Calculated properties

Within PBE+D3(BJ), ordered GaTe$_{0.5}$Se$_{0.5}$ in P3m1 is found to have a formation energy of -0.4 eV per atom. L12-ordered Cu$_{3}$Ag (ε$_{biax}$ = +2% in the (001) plane, all other strains zero) was studied in r2SCAN (remark: without LO-TO splitting), where its highest zone-center phonon equals 212 cm⁻¹. Within LDA, cubic PbTiO3 in Pm-3m is found to have a calculated band gap of 1.5 eV. Within SevenNet-0 (machine-learned potential), a sheet of NbSe2 (+1.2% biaxial strain in its plane) (remark: without LO-TO splitting) is found to have a highest zone-center phonon of 266 cm⁻¹. In the lab, Se (P3121) shows a C44 of 14.8 GPa (trigonal, single crystal, 298 K) and a Poisson's ratio of 0.27 (from measured elastic constants, ultrasonic). Within PET-MAD-S 1.6+D3(BJ) (machine-learned potential), Se in P3$_{1}$21 (remark: doubtful: it relaxed to a cell whose proportions differ from the given one's by over 8%) is found to have an elastic constant C44 of 15.13 GPa and a Poisson's ratio (Hill average) of 0.239. ordered Zr$_{0.5}$Ti$_{0.5}$SeTe in P2/m (ε$_{biax}$ = -2.4% in the (001) plane, all other strains zero) was studied in PBE+D3(BJ), where its mean distance to the nearest neighbour equals 2.646 Å, its shortest distance from Se to its first shell of neighbours equals 2.583 Å and its longest distance from Se to its first shell of neighbours equals 2.647 Å. Ti$_{2}$CoCu in P4/mmm was studied in PBEsol, where its volume equals 13 Å³ per atom. ordered AgTa$_{0.5}$Nb$_{0.5}$O$_{3}$ in C2/c was studied in PBE, where its formation energy equals -2.0 eV per atom.